Compound  Space group  System  Functional  Result
Ta-W compound TaW6  R-3m, no. 166  -  MACE-MPA-0 (machine-learned potential)  G_H 140.5 GPa; polycrystalline Young's modulus (Hill) 372.6 GPa; elastic modulus C11 537.5 GPa; elastic modulus C12 258.8 GPa; elastic modulus C13 273.3 GPa; elastic modulus C33 519.8 GPa
ordered Cd0.8Zn0.2S  I-4m2, no. 119  -  PET-OMat-S+D3(BJ) (machine-learned potential)  elastic modulus C44 26.23 GPa; ν (Hill average) 0.366; speed of sound (longitudinal, polycrystalline) 4.287 km s⁻¹; transverse elastic wave velocity in the polycrystal 1.973 km s⁻¹; Θ_D (elastic) 229.6 K
Pb2BiNbO6 (lead bismuth niobium oxide)  R3, no. 146  -  r2SCAN+rVV10  crystal density 8.609 g/cm3; average nearest-neighbor distance 2.121 Å; a-axis lattice constant 5.933 Å; c-axis lattice parameter 15.42 Å; mean distance between the lead site and the 3 closest atoms 2.409 Å
Ba2AlTaO6 (barium aluminum tantalum oxide)  Fm-3m, no. 225  on the lattice of Sr2AlTaO6  QSGW  calculated energy gap 6.4 eV
BrCsO6Pd  P312, no. 149  -  GGA-PBEsol  lowest zone-center optical phonon frequency (negative if imaginary) 53.46 cm-1; direction-averaged optical dielectric constant 5.070; n_∞ (orientational average) 2.252
Pb5SeTe4  C2/m  +2% biaxial strain in the (010) plane  HSE  calculated lowest direct bandgap 1.109 eV; E_strain 6.696 meV/atom; ⟨σ_∥⟩ (tension positive) 1.559 GPa
C3GeSi6  R3m, no. 160  -  HSE  calculated energy gap 0.0 eV
RbLi2CuSe2 (rubidium lithium copper selenide)  I4mm, no. 107  -  HSE06+BSE  E_B of the lowest-lying direct exciton 0.666 eV; reflectance at 589 nm 16.65 %; real refractive index (589 nm) 2.379